Zr4N3 (No. 139), (100)-oriented surface, 4.5 Å film; HSEsol (remark: doubtful: it includes the strain energy of another functional's geometry); surface energy: 1.75 J/m2
ScNb2Rh9 (P4/mmm), neutral N interstitial, 48-atom cell, from the pure elements; r2SCAN+SOC (remark: doubtful: it includes the strain energy of another functional's geometry); formation energy: 0.11 eV
SrHI (No. 129); HSE06+D3; theoretical smallest direct gap: 4.427 eV
YMg6Ca2 (No. 191), (11-20)-oriented surface, 13.6 Å film; r2SCAN+SOC (remark: doubtful); density of states within about 0.2 eV of the Fermi level: 0.999 states/eV per atom
Nb4Ta3 (No. 139), Zr_Ta (site 1 of 2), 1 in 15; r2SCAN meta-GGA; density of states within about 0.4 eV of the Fermi level: 1.359 states/eV per atom
Ge6SSe3Te2 (P1), As substituting for Te (site 2 of 2), 1 in 8; PET-MAD-S 1.6 (machine-learned potential); substitution energy: 0.31 eV
ZnHf4N2S (No. 187), C_N, 1 in 8; MACE-MPA-0 (machine-learned potential); substitution energy: 1.08 eV
Ti3Cu2O8 (No. 12), neutral Li_i, 26-atom cell; r2SCAN meta-GGA (remark: not the ground state); largest shift of a host atom: 0.254 Å
Li2NaSb (No. 225), (110)-oriented surface, 21.5 Å film; PET-MAD-S 1.6 (machine-learned potential); surface energy: 0.57 J/m2
Sn3In2Ba3 (No. 11), Bi_Sn (9-fold site), 1 in 12; r2SCAN+rVV10+SOC; density of states within about 0.4 eV of the Fermi level: 0.417 states/eV per atom
Pb5Cd2Se2Te5 (Cm), P substituting for Te (site 2 of 5), 1 in 15; WC (remark: doubtful: it includes the strain energy of another functional's geometry); substitution energy: 1.29 eV
Mg3Al13 (Amm2), neutral Al-on-Mg antisite (next to 11 Al and 1 Mg), 32-atom cell; HSE06 hybrid DFT (remark: doubtful: the k-mesh, or the interpolation on it, may be too coarse); density of states within about 0.4 eV of the Fermi level: 0.300 states/eV per atom
Ti5Si3 (P63/mcm); r2SCAN+SOC; density of states within about 0.4 eV of the Fermi level: 0.639 states/eV per atom
Mo2Ti2S5Te3 (No. 156), neutral v_S (site 4 of 5), 36-atom cell; HSE06 hybrid DFT; density of states within about 0.4 eV of the Fermi level: 0.245 states/eV per atom
Pd5Sc4Y (No. 123), (110)-oriented surface, 7.0 Å film; HSE06 hybrid DFT (remark: doubtful: it includes the strain energy of another functional's geometry); surface energy: 1.18 J/m2
Fr2WBr6 (Fm-3m), (111) surface, 6.2 Å film; r2SCAN meta-GGA; work function: 4.03 eV
Pt2Si (No. 139), Pb_Pt, 1 in 16; r2SCAN meta-GGA; density of states within about 0.4 eV of the Fermi level: 0.337 states/eV per atom
Al5CuRu4 (No. 123); DFT (PBEsol); bulk modulus: 196 GPa
Al7Ni3CoRh3 (No. 1); OFR2; density of states within about 0.4 eV of the Fermi level: 0.508 states/eV per atom
Al3BP3As (No. 25), Se_As, 1 in 4; DFT (PBEsol); substitution energy: -0.10 eV
Al5PSb4 (No. 44); DFT (PBEsol); bulk modulus: 58 GPa
HfTiAuCu (P4mm), (110) surface, 4.6 Å film; HSE06 hybrid DFT; theoretical band gap: 0.00 eV
CuPd6Ba2P (No. 166), (10-10)-oriented surface, 7.8 Å film; HISS; density of states within about 0.2 eV of the Fermi level: 0.307 states/eV per atom
ScY4La4 (No. 139), (001)-oriented surface, 10.1 Å film; HSE06 hybrid DFT (remark: doubtful: it includes the strain energy of another functional's geometry); surface energy: 0.81 J/m2
CaLi2I4 (No. 12), (110)-oriented surface, 8.6 Å film; DFT (PBEsol); theoretical smallest direct gap: 3.857 eV
La4Mg3 (No. 65), Cd_Mg, 1 in 12; DFT (PBEsol); substitution energy: -0.51 eV
MoW6Nb (No. 123), neutral v_W (site 3 of 3), 32-atom cell; DFT (PBEsol); density of states within about 0.4 eV of the Fermi level: 0.514 states/eV per atom
IrMoSi (No. 62), As_Si, 1 in 8; OFR2; density of states within about 0.4 eV of the Fermi level: 0.691 states/eV per atom
TiW3 (Fm-3m), (110) surface, 8.9 Å film; HSE06 hybrid DFT (remark: doubtful: it includes the strain energy of another functional's geometry); surface energy: 3.17 J/m2
SrH2S2 (P-3m1), sheet, 1 layer; HSE06+D3; electron affinity: 1.09 eV
SnCu2Sc2 (No. 127), (101)-oriented surface, 9.3 Å film; DFT-LDA; density of states within about 0.2 eV of the Fermi level: 0.797 states/eV per atom
CaZrIr2 (P4/mmm); DFT (PBEsol); bulk modulus: 131 GPa